Within r2SCAN, ThZnAsN [P6$_3$mc] is found to have a bulk modulus of 106 GPa.
In experiments on NiTe (P63/mmc), the bulk modulus is 103 GPa. NiTe (nickel(II) telluride) [Cmcm] was studied in r2SCAN, where its bulk modulus equals 73 GPa.
ThHf$_2$O$_6$ [C2/m] was studied in r2SCAN, where its bulk modulus equals 147 GPa.
Ni$_2$TiSi$_2$O$_8$ [P2$_1$] was studied in r2SCAN+U, where its bulk modulus equals 125 GPa.
Y3NiSb3 [I-4m2] was studied in r2SCAN, where its bulk modulus equals 74 GPa.
KBa5SiAsO2 [Pmc21] was studied in r2SCAN+rVV10, where its bulk modulus equals 41 GPa.
Cs$_2$K [P4$_2$/mnm] was studied in r2SCAN, where its bulk modulus equals 2 GPa.
Within r2SCAN+rVV10, Ra(NO3)2 [Pnma] is found to have a bulk modulus of 19 GPa.
When NbO2 (tetragonal, I41/a) is measured, the bulk modulus is 234.19 GPa (296 K, isothermal, Hill average from single-crystal constants, ultrasonic pulse). NbO2 [P21/c] was studied in r2SCAN, where its bulk modulus equals 229 GPa.
BeGeP2 [I-42d] was studied in r2SCAN+rVV10, where its bulk modulus equals 93 GPa.
AsS$_3$ [P1] was studied in r2SCAN+rVV10, where its bulk modulus equals 12 GPa.
Ho7FeI12 [R-3] was studied in r2SCAN+rVV10, where its bulk modulus equals 23 GPa.
Ge31TcTe8Se24 [R3m] was studied in r2SCAN+rVV10, where its bulk modulus equals 38 GPa.
Within r2SCAN, CaYZn$_4$ [Imm2] is found to have a bulk modulus of 59 GPa.
LiMgBeSi$_2$B$_{11}$ [Cmc2$_1$] was studied in r2SCAN, where its bulk modulus equals 156 GPa.
Within r2SCAN, GaTaO4 [I41md] is found to have a bulk modulus of 233 GPa.
Within r2SCAN, Ba$_4$Sc$_2$Hf$_2$O$_{11}$ [C2] is found to have a bulk modulus of 132 GPa.
Ti$_7$W$_2$C$_6$Sb$_2$ [C2/m] was studied in PBEsol, where its bulk modulus equals 172 GPa.
Within r2SCAN, Zn$_{13}$VO$_{14}$ [P3] is found to have a bulk modulus of 145 GPa.
Within r2SCAN+U, Bi$_7$Ni$_4$AsO$_{24}$ [P2/c] is found to have a bulk modulus of 156 GPa.
Within r2SCAN+rVV10, VTc2Ge [Fm-3m] is found to have a bulk modulus of 271 GPa.
WO$_2$ (tungsten dioxide) [Pbcn] was studied in r2SCAN, where its bulk modulus equals 289 GPa.
Within r2SCAN, TbAlSi2 [P-3m1] is found to have a bulk modulus of 85 GPa.
Au$_3$TaS$_4$ [P-43m] was studied in r2SCAN, where its bulk modulus equals 37 GPa.